Calculated properties

## tantalum(V) nitride (Cmcm), 300 K
r2SCAN results
median phonon MFP for thermal transport: 77 nm
median group velocity of heat-carrying phonons: 3.0 km/s
κ-weighted median phonon relaxation time: 26 ps

## ZnMnTeO6 (P-31c), 300 K
r²SCAN+U results
median phonon MFP for thermal transport: 36 nm
median group velocity of heat-carrying phonons: 3.4 km/s
κ-weighted median phonon relaxation time: 9.4 ps

## ScSe2 (C2/m), 300 K
r2SCAN results
median phonon MFP for thermal transport: 30 nm
median group velocity of heat-carrying phonons: 2.2 km/s
κ-weighted median phonon relaxation time: 14 ps

## Cu2SnSeS2 (Cmc21), 300 K
r2SCAN results
median phonon MFP for thermal transport: 140 nm
median group velocity of heat-carrying phonons: 2.1 km/s
κ-weighted median phonon relaxation time: 60 ps

## Ca3RhO6 (R-3), at 600 K
r2SCAN results
median phonon MFP for thermal transport: 24 nm
median group velocity of heat-carrying phonons: 3.2 km/s
κ-weighted median phonon relaxation time: 6.5 ps

## α-copper indium diselenide, 300 K
r2SCAN results
median phonon MFP for thermal transport: 290 nm
median group velocity of heat-carrying phonons: 2.1 km/s
κ-weighted median phonon relaxation time: 120 ps

## Ca2Mo3O8 (P-1), 600 K
r²SCAN+U results
median phonon MFP for thermal transport: 16 nm
median group velocity of heat-carrying phonons: 3.1 km/s
κ-weighted median phonon relaxation time: 4.6 ps

## Ba2(C3O3N3)(OCN) (P-1), 300 K
r2SCAN results
median phonon MFP for thermal transport: 15 nm
median group velocity of heat-carrying phonons: 2.3 km/s
κ-weighted median phonon relaxation time: 4.9 ps

## Mg2FeF6 (P42/mnm), at 600 K
r²SCAN+U results
median phonon MFP for thermal transport: 8.4 nm
median group velocity of heat-carrying phonons: 3.2 km/s
κ-weighted median phonon relaxation time: 2.3 ps

## Sr2CaMgSe4 (P2/m), 600 K
r²SCAN+rVV10 results
median phonon MFP for thermal transport: 10 nm
median group velocity of heat-carrying phonons: 2.3 km/s
κ-weighted median phonon relaxation time: 4.4 ps

## HgCdS2 (I-42d), at 300 K
r²SCAN+rVV10 results
median phonon MFP for thermal transport: 5.2 nm
median group velocity of heat-carrying phonons: 1.3 km/s
κ-weighted median phonon relaxation time: 3.4 ps

## Hf3O3N2 (Cmcm), 300 K
r2SCAN results
median phonon MFP for thermal transport: 100 nm
median group velocity of heat-carrying phonons: 2.8 km/s
κ-weighted median phonon relaxation time: 30 ps

## Mn2CoSn (Imm2), at 300 K
r2SCAN results
median phonon MFP for thermal transport: 10 nm
median group velocity of heat-carrying phonons: 2.8 km/s
κ-weighted median phonon relaxation time: 3.5 ps

## monoclinic As2Se3 (P21/c), at 600 K
r²SCAN+rVV10 results
median phonon MFP for thermal transport: 8.4 nm
median group velocity of heat-carrying phonons: 1.5 km/s
κ-weighted median phonon relaxation time: 5.2 ps

## niobium monosulfide (P-6m2), 600 K
r2SCAN results
median phonon MFP for thermal transport: 31 nm
median group velocity of heat-carrying phonons: 3.3 km/s
κ-weighted median phonon relaxation time: 9.2 ps

## BeS (P63mc), at 300 K
r2SCAN results
median phonon MFP for thermal transport: 180 nm
median group velocity of heat-carrying phonons: 4.6 km/s
κ-weighted median phonon relaxation time: 40 ps